Formula & Theory & Φ [eV] & Ordering energy ΔE [meV] & Ideal work of adhesion [J m-2] \\
\hline
Au(100)/MgO/NiO stack strained by +2% & VASP (PBE+U) & 4.31 & 39.7 & 0.386 \\
Ag(100)|NiO|NiO|MgO at +0.6% strain & VASP (PBE+U) & 2.94 & 48.5 & 0.468 \\